Computed values

crystal & space group & case & theory & remark & combined contribution of all chromium atoms to the net spin magnetisation [electrons] & combined contribution of all silicon atoms to the net spin magnetisation [electrons] & combined contribution of all zinc atoms to the net spin magnetisation [electrons] \\
\hline
diamond cubic silicon & No. 227 & nearest-neighbor Zn_{Si}–Cr_{i} pair, charge +1, spin 3/2, about C3v symmetry & hybrid DFT (HSE06) & may be spin-contaminated & 3.61 & -0.47 & -0.14 \\